* SnGeO2 (P4mm): SCAN (remark: doubtful: it includes the strain energy of another functional's geometry) ΔE relative to the P4/nmm configuration 4.608 meV atom⁻¹
* PdAu (I4/mmm): EAM (force field) ΔE relative to the P4/nmm configuration -9.439 meV atom⁻¹